DFT results

an index that was given by hand gives Ba1 S4 Y2 (Pnma) (gap: HSE06, wavelength: 193, period: 100, width: 30, height: 150) (remark: with an index that was given by hand) a wire-grid transmittance at 193 nm of 28 %, a film's refractive index n at 193 nm of 2.21 and a film's extinction coefficient k at 193 nm of 1.17.
an index that was given by hand predicts that Ca1 Mg2 N2 (P-3m1) (gap: HSE06, wavelength: 193, period: 100, width: 30, height: 150) (remark: with an index that was given by hand) has a wire-grid transmittance at 193 nm of 28 %, a film's refractive index n at 193 nm of 2.21 and a film's extinction coefficient k at 193 nm of 1.17.